DFT results

[DFT-r2SCAN] amorphous InGaZnO4, In atom (neighbours O at 2.09, 2.11, 2.12, 2.13 and 2.15 Å; nearest metal Ga at 2.93 Å; 2.5 Å from the defect) at an O vacancy (charge +1; the missing O was bonded to 1 In, 1 Ga and 2 Zn; nearest metals Ga at 1.9 Å, Zn at 2.0 Å, In at 2.5 Å, Zn at 2.6 Å and Zn at 3.3 Å) (remark: a learned potential made the glass; it may ionize in a larger cell; this form is never the stable one in HSE06): s-orbital spin population in the atom's PAW sphere = 0.007 electrons, spin-up minus spin-down p occupancy of the atom's PAW sphere = 0.003 electrons, d-projected spin population within the atomic PAW sphere = 0.002 electrons
[DFT-r2SCAN] silicon, aluminum-gallium pair (Al_Si–Ga_Si), lowest-energy configuration for each charge state (remark: the pair may not be bound): lowest of the three principal elastic dipole components, charge -2, Fermi level pinned to the VBM (positive = lattice dilation) = 4.5 eV, middle of the three eigenvalues of the elastic dipole P, charge state q = -2, Fermi level pinned at the VBM, P > 0 for expansion = 4.8 eV, largest eigenvalue of the defect force-dipole tensor at charge -2, with the Fermi level at the valence band edge (positive when the defect expands the lattice) = 4.8 eV
[ωB97M-V/SMD//B3LYP-D4] first transition state for Ge-Si bond cleavage by HF with H₃O⁺ in the SiGe cluster model GeH₂(SiH₃)-SiH₃ in water, 3 further explicit waters, etchant at 1 mol/L, its parts already together, direct path with no adduct; at this point: Ge-F forms, Ge-Si breaks and H transfer: Wiberg bond index (WBI) for the Ge-Si bond to the departing group = 0.22, IAO atomic charge at the Ge centre = 0.62 e, leaving Si atom charge (IAO) = -0.19 e, Wiberg index of the developing Ge···F bond = 0.46
[DFT-PBEsol] B20 cobalt monosilicide (space group P2₁3, cubic), carbon substituting for silicon (C_Si) (remark: not checked against measurements): change in defect formation energy at -1.5% volumetric strain under hydrostatic deformation = -88 meV, change in defect formation energy at +1.5% volumetric strain under hydrostatic deformation = 71 meV, ΔE_f at -2% biaxial strain in the (001) plane = -216 meV, ΔE_f at +2% biaxial strain in the (001) plane = 55 meV, formation energy relative to the unstrained crystal at -1% strain under [100] uniaxial stress = -32 meV, formation energy relative to the unstrained crystal at +1% strain under [100] uniaxial stress = 16 meV
[r2SCAN+rVV10 on rescaled rev-vdW-DF2 geometries] Ti in place of one Si atom 2.7 Å below the Si-terminated hexagonal MoSi2(10-11) surface (remark: the same calculation in rev-vdW-DF2 missed its lab check on pure metals): formation energy of substitutional Ti on the Si site (referenced to the elemental solids) = 0.16 eV, segregation energy relative to the equivalent site 4.5 Å below the surface (negative if this site is favored) = -0.35 eV
[r2SCAN+rVV10 on rev-vdW-DF2 geometries] Mo(110) (clean surface), ordered monolayer of the thiol C11H22S (R-SH → RS* + ½ H2, R = undec-10-enyl), 3.58 molecules/nm², 1 per cell (remark: this kind of calculation missed its lab check; such changes were mostly too negative): work function shift relative to the uncoated surface = -1.38 eV
[r2SCAN ΔSCF on r2SCAN+rVV10 geometries] O/TiN(111) (1 ML in bulk-continuation N sites, 1/3 of the O present as OH), O atom (in C4H8O; bonded to C, and to 3 Ti of the surface) of reacted butanal (turned into C4H9O2 (with OH from the slab, on Ti)), at a coverage of 1.08/nm² (remark: not checked against measurements; an idealized termination; other products may be lower): core-level O 1s binding-energy shift (relative to O bonded to C in gaseous butanal, after adding the adsorbate-free surface's work function) = -3.02 eV, initial-state part of the O 1s shift (relative to O bonded to C in gaseous butanal, after adding the adsorbate-free surface's work function) = 0.42 eV, final-state (screening) part of the O 1s shift (relative to O bonded to C in gaseous butanal, after adding the adsorbate-free surface's work function) = -3.44 eV
[rev-vdW-DF2//r2SCAN+rVV10] OH-terminated α-cristobalite SiO₂(101), 4.9 single SiOH/nm², reaction O-Hf(NEtMe)3* + H2O → O-Hf(NEtMe)2(OH)* + HNEtMe (co-reactant's ligand exchange; following O-H* + Hf(NEtMe)4 → O-Hf(NEtMe)3* + HNEtMe; the grafted Hf is bonded to one O and one OH of the surface), slab model with a 1.63 nm² lateral cell (remark: not checked against measurements): E_ads before reaction (negative = bound) = -0.65 eV, E(separated products) − E(separated reactants) = -0.60 eV
[r2SCAN+rVV10//rev-vdW-DF2] OCHNCH(O)CO_ads on copper (111) (remark: the same calculation in rev-vdW-DF2 missed its lab check; some starts fell apart, so it may be short-lived): E_f (vs. H₂O(g), CH₄(g), NH₃(g), H₂(g)) = 6.40 eV
[r2SCAN + Boltzmann transport with a constant relaxation time] cubic Ni₂Sc (space group Fd-3m, cubic), r2SCAN lattice parameters and atomic positions (remark: this method missed its lab check on Hall coefficients for a constant mean free path): weak-field ordinary Hall coefficient at 295 K = 3.37 ×10⁻¹⁰ m³/C
[ωB97M-V/C-PCM//B3LYP-D4] the aqueous cleavage of the Si-O bond of Si(OH)3-OSi(OH)3 (a cluster model of SiO2) by acetic acid, 3 further explicit waters, etchant at 1 mol/L, associative path (remark: this method missed its lab check; the change with temperature is unreliable): log10 of the pseudo-first-order Eyring rate constant per bond in s⁻¹ at 80 °C and 1 mol/L etchant = 0.4
[RPBE//rev-vdW-DF2] the reaction Al(C2H5)3* → Al(C2H5)2* + C2H5* on Al-terminated RuAl(100) precovered with 14.9 Al per nm², 1.07 nm² cell (remark: an adsorbed state may be short-lived; the layer is metastable; no saddle, as the path falls straight to the products; the top lies below the separated reactants or products): activation energy along the proposed path, from the adsorbed reactant = -0.02 eV